crystal	symmetry	case	method	remark	result
an extra Li atom in amorphous Ta3N5	-	charge +1, mean over cells' lowest sites	r2SCAN	this method missed its lab check; a learned potential made the glass	d_NN of Li 2.07 Å
glassy InGaZnO4	-	Ga atom (neighbours O at 1.82, 1.84, 1.84 and 1.87 Å; nearest metal Ga at 3.08 Å), quenched sample no. 2, free of defects	HSE06 ΔSCF on r2SCAN geometries	not checked against measurements; a learned potential made the glass	XPS chemical shift ΔE_b of the Ga 2p level relative to its mean in the defect-free film -0.03 eV
the reaction Ru(acac)3* → Ru(CH3C(O)CHC(CH2)O)(acac)2* + H* on Ru(0001) precovered with 1.3 acac per nm²	-	1.59 nm² cell, acac: acetylacetonate	harmonic transition-state theory on RPBE//rev-vdW-DF2	may be too fast, as any rise to the separated fragments isn't counted; the reactant is unbound in this method, so this means little	log10 k_fwd (s⁻¹) at 200 °C 12.2; log10 k_fwd (s⁻¹) at 300 °C 12.3; log10 k_fwd (s⁻¹) at 400 °C 12.4
EtSH adsorbed on AlN(0001), with NH2 on three in four of the top Al atoms and NH3 on the rest	-	molecularly adsorbed at 1.00 per nm²	r2SCAN+rVV10	the slab has an unscreened polarization field	shortest donor-H-to-acceptor distance in S-H···N hydrogen bonds from the adsorbate 2.30 Å; largest change in S-H bond length on adsorption 0.010 Å
Si-I	-	Sc at a substitutional site (Sc_Si), charge 0, spin 1/2, about Cs symmetry, nucleus: Si with 4 Si at 2.32 to 2.36 Å, 2.32 Å from the atom with the most spin	HSE06	sensitive to the k-mesh	Voronoi spin population of the atom 0.015 electrons; s contribution to the site's PAW-sphere spin magnetisation -0.001 electrons; atomic d spin population ρ_d (PAW sphere) 0.004 electrons
c-BP	-	Co replacing B (Co_B), defect charge +1, spin magnetic moment 1 μ_B	r2SCAN	rough, as its spin state depends on the k-points	off-centre shift of cobalt relative to the lattice site 0.06 Å
HfO2(-111) (monoclinic, clean surface)	-	reacted SiH3(NiPr2) (split into C6H16NSi (on O) and H (on Hf)), coverage 0.76 × 10¹⁴ cm⁻²	r2SCAN on r2SCAN+rVV10 geometries	other products may be lower	ΔE_vac relative to the adsorbate-free surface -0.69 eV
the reaction SiH3SiH2SiH2* → SiH3SiH2* + SiH2* on Si-terminated C49-TiSi2(021) (axes a < c < b)	-	-	r2SCAN+rVV10//rev-vdW-DF2	not checked against measurements	surface reaction energy ΔE, each adsorbate in its own cell -0.56 eV
amorphous SiO2 with 4.1 OH per nm²	-	reaction O-[C5H13O2Si]* + MoO2Cl2 → O-MoOCl2(O[C5H13O2Si])* at a full inhibitor layer of trimethoxy(propyl)silane (bound by Si(nPr)(OMe)3 + H* → SiC5H13O2* + CH4O; 2.8 per nm²), less one molecule per cell,, 1.45 nm² cell, gas at 10 Pa	transition-state theory on rev-vdW-DF2//r2SCAN+rVV10	not checked against measurements; from a constrained structure, not a true saddle; one patch of a glass that a learned potential made; the slab has a lower form; the true top may be higher; with estimated vibrations	log10 of the rate constant from the adsorbed state in s⁻¹ at 400 °C 2.2
interstitial Cu in amorphous Ga2O3	-	q = +1, midgap Fermi level, mean over the most stable site in each supercell	r2SCAN+rVV10 on r2SCAN geometries	not checked against measurements; a learned potential made the glass; the glass settled further in some cells	solution energy relative to bulk Cu -0.47 eV; solution energy referenced to the isolated Cu atom -4.61 eV
XeF2(ads) on bare cubic-phase TaN(100), distorted	-	coverage 0.65 per nm², reacted: split into Xe (on Ta) and 2 × F (on Ta), 2 Xe-F bonds opened	r2SCAN+rVV10	the thin slab distorts; the surface is metastable, as it has a lower form	net Bader charge of the original adsorbate species -1.38 e; adsorbate-induced work-function shift, Δφ 0.28 eV
aqueous conversion of [Al(C4H3O6)(H2O)3] (octahedral, singlet, ligand bound by 1 alcohol O and 2 carboxyl O, protonated at alcohol O) to [Al(C4H4O6)(OH)(H2O)2] (octahedral, singlet, ligand bound by 1 alcohol OH and 2 carboxyl O, protonated at alcohol O and coordinated alcohol O)	-	balanced by liquid water; ligand, in any protonation state: L-tartrate	ωB97M-V/SMD//B3LYP-D4 with 12 explicit outer waters and a learned potential's vibrations	not checked against measurements; unsure by about 10 kJ/mol	standard Gibbs energy change at 25 °C 23.0 kJ/mol
gas-phase dissociation Si(vinyl)F2 → Si(vinyl)F + F	-	-	r2SCAN-D4//ωB97X-D3(BJ)	not checked against measurements	bond dissociation energy (BDE) at 0 K 5.32 eV
SiO2 on Si0.75Ge0.25(110) strained to Si	-	Si dangling bond (backed by three Si, a centre of the Pb family) near the interface, 0.7 Å into the Si0.75Ge0.25 from interface 2, total charge 0, reaction: Si• + H2 → Si-H + H	HISS	one path at one site in one model; the released atom ends up bonded, not free; the same calculation in HSE06 missed its lab check	ΔE_IS vs. DB⁰ + H2(g) 0.46 eV; apparent reaction barrier measured from the isolated neutral dangling bond and gaseous H2 1.55 eV; final-state energy relative to the isolated neutral dangling bond and gas-phase H2 0.99 eV; total-energy change from separated reactants to separated products 1.10 eV
gas-phase ion-pair formation e⁻ + WOF4(OMe2) → WOF4⁻ + Me2O⁺ + e⁻	-	-	PBE0-D3(BJ)//ωB97X-D3(BJ)	not checked against measurements	thermodynamic threshold energy at 0 K 8.10 eV
amorphous 2:1:2 indium-gallium-zinc oxide	-	In atom (bonded to 6 O; 3.73 Å from the defect) at an O vacancy holding two H (charge 0; as two H on metals; the missing O was bonded to 2 In and 2 Zn; nearest metals In at 2.2 Å, In at 2.2 Å, Zn at 2.6 Å, Zn at 3.1 Å and In at 3.7 Å)	r2SCAN	not checked against measurements; a learned potential made the glass; with the core hole its sign may differ	initial-state In 1s core-level binding energy shift relative to the In average in the defect-free film 0.09 eV; defect-induced initial-state shift in the In 1s binding energy of the same atom 0.10 eV
bare β-Si3N4(0001)	-	C atom (bonded to 2 O and C, and to N of the surface) of intact adsorbed acetic acid, coverage 0.67 per nm²	PBEsol ΔSCF on r2SCAN+rVV10 geometries	not checked against measurements; the surface is metastable, as it has a lower form; at best metastable, as a reacted form is lower	C 1s binding energy minus that of C bonded to 2 O and C in gaseous AcOH -0.62 eV
gas-phase reaction GeCl3(StBu) → GeCl3 + StBu	-	-	a collision-limit estimate on CCSD(T)//PBE0-D3(BJ)	not checked against measurements	log₁₀ of the upper-bound high-pressure-limit rate coefficient in s⁻¹ at 200 °C -14.3; log₁₀ of the upper-bound high-pressure-limit rate coefficient in s⁻¹ at 300 °C -8.4; log₁₀ of the upper-bound high-pressure-limit rate coefficient in s⁻¹ at 400 °C -4.2
gaseous tetrakis(diethylamido)titanium (Ti(NEt2)4)	-	Ti atom (bonded to 4 N), molecule in isolation	HSE06 ΔSCF on r2SCAN+rVV10 geometries	its calibration, in a metal, may not carry over; less sure for a transition metal in a compound	Ti 2p3/2 XPS binding energy on the vacuum scale with single-line experimental calibration 460.38 eV
HCHO adsorbate on a hydroxylated monoclinic ZrO2(-111) surface with a bridging OH coverage of 4.5 per nm²	-	molecularly adsorbed at 0.75 per nm²	ωB97M-V//r2SCAN+rVV10	not checked against measurements; a bond of the surface opens	E_ads (negative for stable adsorption) -1.46 eV
aqueous conversion of [Ba(H3SiO4)(H2O)7]⁺ (dodecahedral, singlet, ligand bound by 1 OH, protonated at O ×2 and coordinated O) to [Ba(H3SiO4)(H2O)6]⁺ (pentagonal bipyramidal, singlet, ligand bound by 1 O, protonated at O ×3)	-	balanced by liquid water; ligand, in any protonation state: silicate	PBE0-D3(BJ)/SMD//B3LYP-D4 with no outer waters	not checked against measurements	standard Gibbs energy change at 25 °C 4.4 kJ/mol
wurtzite GaN with Zn on 8.33% of the cation sites and Hf on 8.33% of the cation sites	-	(0001) film at -2% biaxial strain, one quasi-random Ga40Zn4Hf4N48 cell, single domain	r2SCAN+rVV10	this method missed its lab check	effective d33 of a film clamped by its substrate, along the film normal 2.11 pm/V
alpha-Al2O3	R-3c	Ru on Al's site, net spin 2 μB at charge -3 and 1 μB at charge -4, in a metastable form at charge -3	HISS	one charge is never the lowest (negative U); an unsure charge correction	mass-weighted atomic displacement between the relaxed -3 and -4 charge states 9.33 amu^½ Å; largest atomic displacement between the -3 and -4 charge states 1.19 Å
NH2NH on F/Ir(111) at an F precoverage of 13.6 atoms/nm²	-	surface cell area 1.03 nm²	rev-vdW-DF2	-	net QTAIM charge on the adsorbate 0.76 e; ΔWF on adsorption -1.65 eV; highest harmonic wavenumber of the adsorbate 3406 1/cm
product-side complex on the gas-phase pathway from SiCl(CH3)3 + Si(O)(OSiH3)3 to SiCl(CH2)(CH3)2 + Si(OH)(OSiH3)3	-	doublet; second reactant: a molecular model of a non-bridging oxygen, which is an Si-O radical; surface modeled: silica	PBE0-D3(BJ)//ωB97X-D3(BJ)	not checked against measurements	enthalpy relative to the separated reactants at 298 K -110.6 kJ/mol
acid hydrolysis of the Zr–O bond in the ZrO2 cluster model ZrF3-OZr(OH)3 by aqueous H3O⁺	-	reactants plus 3 explicit H2O, etchant conc. 1 M, hydrolysis route	ωB97M-V/C-PCM//B3LYP-D4	this method missed its lab check; the metal has fewer neighbors than in many solids, so may react far more easily than its film; the metal may hold too few waters; ωB97M-V's barriers on metals are below measured ones; forms with a further bridge, which can be much lower, were left out	Gibbs energy of activation at 25 °C taken as the largest increase from the reactants or any preceding minimum 54.5 kJ/mol; log10 k (Eyring, per bond, k in s⁻¹, 25 °C, 1 M etchant) 3.2
Si(NH2)3-NH2 + H3PO4 reaction in water (Si–N bond breaking, silicon nitride cluster model)	-	extra explicit waters: 3, etchant: 1 M, mechanism: associative	PBE0-D3(BJ)/SMD//B3LYP-D4	this method missed its lab check; ωB97M-V's Si-N barriers are far below those from measured etch rates	Gibbs energy of activation at 25 °C taken as the largest increase from the reactants or any preceding minimum 43.9 kJ/mol; log10 k (Eyring, per bond, k in s⁻¹, 25 °C, 1 M etchant) 5.1
cleavage of the Si-N bond in Si(NHSiH3)3-NH2 (a Si3N4 model cluster) by aqueous F⁻	-	extra explicit waters: 3, etchant: 1 M, mechanism: associative	r2SCAN-D4/SMD//B3LYP-D4	this method missed its lab check	G_rel of the reactant complex (RC) at 25 °C, with the infinitely separated reactants set to zero 21.0 kJ/mol; relative Gibbs energy of TS1 (Si-F formation, 25 °C, separated reactants taken as zero) 47.2 kJ/mol; free energy of intermediate 1 (adduct) at 25 °C with respect to the separated reactants 33.7 kJ/mol; ΔG of the second intermediate vs. separated reactants (adduct, 25 °C) 22.0 kJ/mol; ΔG(TS3, Si–N cleavage) vs. separated reactants at 25 °C 51.7 kJ/mol; product-complex free energy at 25 °C, referenced to the free reactants -23.4 kJ/mol
monolayer of SnSe2 stacked on an identically oriented HfSe2 monolayer in the AbC BcA arrangement	-	stacking notation starts at the bottom, capitals mark anions, common in-plane lattice imposed on the layers	LDA	not checked against measurements	bilayer energy minus that of the AbC AbC stacking sequence 27.20 meV per unit cell; vdW gap d_vdW (atomic plane to atomic plane) 2.986 Å; Δφ (electrostatic potential in vacuum, above minus below) -128.6 mV; interlayer shear frequency ω_S in the rigid-layer model 10.7 1/cm; layer-breathing phonon frequency with the layers treated as rigid 28.1 1/cm
amorphous In-Ga-O with In:Ga = 1:5	-	Ga atom (bonded to 6 O at 1.92 to 2.32 Å), quenched sample no. 2, free of defects	r2SCAN	such values missed their lab check; a learned potential made the glass	⁷¹Ga quadrupole coupling C_Q (eQV_zz/h) -9.5 MHz; EFG asymmetry parameter η 0.69
bare W(110)	-	reaction Mo(NMe2)4 → Mo(NMe2)3* + NMe2* (Mo(NMe2)4 = tetrakis(dimethylamido)molybdenum) at a full inhibitor layer of butanethiol (bound by BuSH → C4H9* + S* + ½ H2; 2.7 per nm²), 1.48 nm² cell	r2SCAN+rVV10	an unconfirmed saddle; the inhibitors move aside, over an unknown barrier	TS bond length of the reacting Mo–N pair 3.06 Å; TS bond length of the reacting Mo–W pair 4.36 Å; TS bond length of the reacting N–W pair 3.17 Å
amorphous organosilicate dielectric (SiCOH) averaging 0.33 methyl groups per silicon atom (simulated as Si30C10O55H30)	-	reaction Si-CH3 + H2 → Si-H + CH4 of one molecule with one Si-CH3 bond, single typical site: bond length 1.84 Å, Si under attack with 3 O and 1 C neighbors, departing C with 3 H and 1 Si neighbors and angles to the bond of 111°, 111° and 111°	r2SCAN on r2SCAN+rVV10 geometries	the same calculation in r2SCAN+rVV10 missed its lab check on reaction energies; the glass is a bond-switching model	reaction energy E_rxn (w.r.t. the isolated molecule and bare glass, by-product outgassed, negative if downhill) -0.12 eV